Relaxed structures from a DFT study of the aqueous cleavage of the Si-Ge bond of Si(OH)3-GeH3 (a cluster model of SiGe) by HF2⁻; 3 further explicit waters

They can include metastable forms and fragments. Learned potentials proposed many of the starting structures.

An intermediate (2 F, 1 Ge, 13 H, 6 O and 1 Si atoms, charge -1, singlet), relaxed in B3LYP-D4 in a continuum of water:
23
pbc="F F F"
O 0.745 -0.766 -1.338
Si -0.75 -0.555 -1.947
O -0.881 0.928 -2.584
O -1.927 -0.978 -0.914
Ge 1.112 -2.917 1.107
F -0.968 -1.544 -3.2
F -2.003 0.299 1.409
O -0.334 3.081 -1.025
O 0.211 0.44 2.254
O 1.581 1.445 0.212
H 0.882 -1.499 -0.647
H -0.697 1.728 -2.029
H -1.983 -0.522 -0.039
H 2.355 -3.821 1.541
H 1.064 -2.118 2.506
H 0.001 -3.976 1.548
H -0.075 3.881 -1.51
H 0.768 0.846 1.521
H -1.077 3.355 -0.463
H -1.01 0.36 1.798
H 0.547 -0.477 2.353
H 0.987 2.131 -0.162
H 1.453 0.68 -0.39
